First-principles data

Compound	Space group	Case	Theory	Result
tetragonal Ca-Pt-Pd-Ga compound CaPtPdGa2	P4/nmm	-	HISS	density of states N(E) averaged over approximately E_F ± 0.2 eV 0.342 states/eV per atom
cubic cesium uranium bromide (Cs2UBr6)	Fm-3m	-	r2SCAN meta-GGA	largest local magnetic moment (spin contribution) 2.109 μB
RuIr4	I4/m	(100) surface, 12.1 Å film	r2SCAN meta-GGA	electron work function 5.10 eV
orthorhombic titanium molybdenum telluride (TiMo3Te8)	Pmm2	-	DFT-LDA	density of states N(E) averaged over approximately E_F ± 0.4 eV 0.468 states/eV per atom